According to DSH, In3Al3Sb2As4 (space group P3m1) (-3% biaxial strain in the (11-20) plane) has a computed E$_{g}$ (direct) of 1.040 eV.
According to HSE06, Ba$_{3}$SnS$_{4}$ (space group Pmm2) (2 GPa) has a computed E$_{g}$ (direct) of 1.232 eV.